Simulation summary

Q: What does r²SCAN give for Ca1 Ga4 (space group I4/mmm)?
A: The 3d-projected local density of states at the Fermi level per eV per calcium atom is 0.11, the 4s-projected local density of states at the Fermi level per eV per gallium atom is 0.031 and the 4p-projected local density of states at the Fermi level per eV per gallium atom is 0.12.

Q: What does r²SCAN give for Ca1 Ni1 (space group Cmcm)?
A: The 3d-projected local density of states at the Fermi level per eV per calcium atom is 0.21 and the 3d-projected local density of states at the Fermi level per eV per nickel atom is 0.48.

Task: estimate the r²SCAN result for ordered Zr₀.₁₂₅Ti₀.₈₇₅N (space group Fm-3m).
Answer: 4d-projected local density of states at the Fermi level per eV per zirconium atom 0.35, 3d-projected local density of states at the Fermi level per eV per titanium atom 0.79 and 2p-projected local density of states at the Fermi level per eV per nitrogen atom 0.11

Task: estimate the r2SCAN+rVV10 result for Hf2 Nb1 Te2 (space group I4/mmm).
Answer: 5d-projected local density of states at the Fermi level per eV per hafnium atom 0.52, 4d-projected local density of states at the Fermi level per eV per niobium atom 0.72, 5s-projected local density of states at the Fermi level per eV per tellurium atom 0.011 and 5p-projected local density of states at the Fermi level per eV per tellurium atom 0.13